P213 PdGa(100) on Fm-3m TiN(100) by r2SCAN+rVV10 -> W_sep 1.41 J/m^2, shortest nearest-neighbor distance across the interface 2.20 Å, contact potential difference 1.61 eV
cubic HfN (100)/cubic RuSi (100) junction by r2SCAN+rVV10 (remark: this method failed a lab check: work of separation) -> W_sep 3.70 J/m^2
cubic LaSe (100)/olivine-type BeAl2O4 (100) junction by r2SCAN+rVV10 (remark: this method failed a lab check: work of separation) -> W_sep 1.75 J/m^2
cubic CsCl (110)/cubic BAs (110) junction by r2SCAN+rVV10 -> W_sep 0.25 J/m^2, shortest nearest-neighbor distance across the interface 3.62 Å, interface dipole barrier -0.49 eV
CuAu(101) on Si2N2O(010) (sinoite structure) by r2SCAN+rVV10 (remark: this method failed its lab check) -> W_sep 1.96 J/m^2, interfacial work of adhesion (bounded above by 2γ of the metal) 1.96 J/m^2, wetting angle θ 67 degrees
fluorite CaF2 (111)/monoclinic As2Te3 (100) junction by r2SCAN+rVV10 -> W_sep 0.17 J/m^2, shortest nearest-neighbor distance across the interface 3.09 Å, interface dipole barrier -0.09 eV
I-42d CdSnAs2(110) on P-4m2 InGaSb2(112) [zincblende (110)], fit 2 by r2SCAN+rVV10 -> W_sep 1.25 J/m^2, distance between the closest film and substrate atoms 2.46 Å, interface dipole potential step 0.18 eV
P63/mmc BaNiO3(10-10) on R-3m Sr3V2O8(0001) by r2SCAN+rVV10 -> W_sep 1.13 J/m^2, shortest nearest-neighbor distance across the interface 2.55 Å, interface dipole barrier -0.17 eV